Calculated properties

TiN(111) with a full monolayer of O at the next-layer N lattice sites and 1/3 ML H bonded to O, reaction O-H* + HfI4 → O-HfI3* + HI, cell footprint 0.93 nm²; r2SCAN+rVV10; length of the new Hf-O bond in the product 2.12 Å
perovskite SrTiO3:Mg,Nb (1 Mg_Ti + 2 Nb_Ti per 4 f.u.), lowest-energy configuration found, zero stress, space group P1, pseudocubic axes with a ≤ b ≤ c; PBEsol (remark: not checked against measurements; functionals disagree on how polar it is; omits the quantum motion that keeps real SrTiO3 non-polar; includes local shifts around the defects); average polar shift of Ti in the a direction 0.025 Å; polar displacement parallel to b averaged over titanium sites 0.077 Å; c component of the average Ti polar displacement 0.089 Å
Si on In's site near the interface of amorphous HfO2 on amorphous In2O3, 3.1 Å into the amorphous In2O3 from interface 1; HSE06 (remark: one site in one model; the glass itself may hold the carrier; includes a wider rearrangement of the stack; this method missed its lab check); thermodynamic transition level ε(+3/+1) relative to the valence band maximum of amorphous In2O3 1.35 eV
the gas-phase dissociative ionization e⁻ + TeCl(NH2) → Te(NH2)⁺ + Cl + 2 e⁻; r2SCAN-D4//ωB97X-D3(BJ) (remark: not checked against measurements; a ground state's spin is unsure); 0 K thermochemical threshold energy 10.85 eV